{"compound": "Sc6SiGeC2", "space_group": "Fm-3m", "system": "-1.6% biaxial strain in the (001) plane", "method": "SevenNet-0 (machine-learned potential)", "lowest optical phonon at the zone centre (negative if imaginary) [cm⁻¹]": -94.21}
{"compound": "Al2HfO5", "space_group": "Cmcm", "method": "r2SCAN+D3(BJ)", "highest zone-centre vibration of the computed cell [cm⁻¹]": 873.3}
{"compound": "L12 Fe3Al", "space_group": "Pm-3m", "method": "PBEsol", "density of states within about 0.4 eV of the Fermi level [states/eV per atom]": 0.726, "spin polarisation near the Fermi level [%]": -21.42, "highest zone-centre vibration of the computed cell [cm⁻¹]": 376.0, "largest spin moment on one atom [μB]": 2.320, "lab value": "Fe3Al (bcc, CsCl superlattice): ordered moment 1.46 μB (for Fe, Fe I site)"}
{"compound": "CuInSn", "space_group": "R-3m", "method": "LDA", "density of states within about 0.2 eV of the Fermi level [states/eV per atom]": 0.390}
{"compound": "Y2InGe", "space_group": "Amm2", "method": "PBEsol", "volume [Å³ per atom]": 24.6}
{"compound": "CdSnSiO5", "space_group": "C2/c", "system": "-0.8% strain applied along the [001] axis", "method": "r2SCAN+SOC", "energy relative to the unstrained cell [meV/atom]": 0.456, "uniaxial stress, positive in tension [GPa]": -1.500}
{"compound": "VO3", "space_group": "P6_322", "method": "PBEsol+SOC", "remark": "doubtful: the run may have ended in a false, metastable or unconverged electronic or spin state", "magnetic moment [μB per atom]": 0.00}
{"compound": "V6CoPd", "space_group": "Pm-3", "method": "SCAN", "volume [Å³ per atom]": 12.8}